Calculated properties

non-crystalline SiO2 carrying 4.1 OH per nm² of surface, Br atom (in Br2Ti; bonded to Ti; one of 2 alike) of the adsorbed product of the step O-H* + O-TiBr3* → (O)2TiBr2* + HBr (earlier: TiBr4 binds at O-H and loses Br as HBr), surface coverage 0.69 nm⁻² / r2SCAN ΔSCF on r2SCAN+rVV10 geometries (remark: its lab check passed, but had no case like this; one small patch, and a learned potential made the glass; the surface is metastable, as it has a lower form; the product may have lower forms) / Br 3d5/2 core ionization energy (relative to the vacuum level of the surface with no adsorbate, calibrated using one experimental peak): 75.18 eV
Ir(111), with a quarter layer of O in fcc hollows (2×2), Br atom (bonded to Si) of intact adsorbed SiBr4, coverage 0.98 per nm² / r2SCAN ΔSCF on r2SCAN+rVV10 geometries (remark: its lab check passed, but had no case like this; at best metastable, as a reacted form is lower) / Br 3d5/2 binding energy (referenced to the Fermi level, calibrated to one measured line): 68.91 eV
pristine TiN(100), Br atom (bonded to Ti of the surface) of adsorbed atomic Br, surface coverage 0.86 nm⁻² / RPBE ΔSCF on r2SCAN+rVV10 geometries (remark: its lab check passed, but had no case like this) / Br 3d5/2 binding energy (referenced to the Fermi level, calibrated to one measured line): 68.54 eV
fluorine-terminated m-HfO2(001) with a bridging F density of 7.6 nm⁻², Br atom (bonded to Hf of the surface) of reacted HBr (split into Br (on Hf) and H (on O)), surface coverage 0.95 nm⁻² / PBEsol ΔSCF on r2SCAN+rVV10 geometries (remark: its lab check passed, but had no case like this; one of several forms of this termination; the surface is metastable, as it has a lower form; other products may be lower) / Br 3d5/2 core ionization energy (relative to the vacuum level of the surface with no adsorbate, calibrated using one experimental peak): 73.96 eV